Simulation summary

Formula	Case	Theory	Remark	Surface excess stress parallel to the cell edge of length 6.46 Å (positive values indicate tension) [N/m]	Diagonal component of the surface stress tensor perpendicular to the 6.46 Å lattice vector (tension taken as positive) [N/m]	Absolute value of the shear surface stress τ$_{xy}$ with x parallel to the 6.46 Å lattice vector [N/m]
isolated ZnO(0001) slab of 6 cation planes built from the P6_3mc wurtzite phase	2×2 cell, with 2 × (OH⁻ added on the positive face and H⁺ added on the negative face) per 36 Å² cell	r2SCAN+rVV10	not checked against measurements	1.18	1.00	0.03